Computed values

NaTe4 in P-1 was studied in r2SCAN+rVV10, where its net magnetic moment μ equals 0.00 Bohr magnetons per atom.
Within r2SCAN+D4, (NS2F4)(AsF6) in P2_1, No. 4 is found to have a net magnetic moment μ of 0.00 Bohr magnetons per atom.
Within r2SCAN+rVV10, CsIn3As2Se2 in I-4m2, No. 119 is found to have a net magnetic moment μ of 0.00 Bohr magnetons per atom.
MnHPO4·H2O in Ama2, No. 40 was studied in PBEsol, where its net magnetic moment μ equals 0.00 Bohr magnetons per atom.
Within r2SCAN, La2NbSiN5 in Ima2, No. 46 is found to have a net magnetic moment μ of 0.00 Bohr magnetons per atom.
Within r2SCAN+rVV10, barium chloroiodide in Pnma, No. 62 is found to have a net magnetic moment μ of 0.00 Bohr magnetons per atom.
Within PBE, Sc2H in Pmc21 is found to have a net magnetic moment μ of 0.00 Bohr magnetons per atom.
Within r2SCAN+U, the iron scandium ruthenium oxide FeScRu2O8 in P2/c, No. 13 is found to have a net magnetic moment μ of 0.00 Bohr magnetons per atom.